First-principles data

AM05 predicts that NaAgS [Cmcm] has a volume per atom of 21.0 A^3/atom. PBE+D3(BJ) predicts that MoNbSe2S2 [P-6m2] has a heat of formation of -0.91 eV per atom.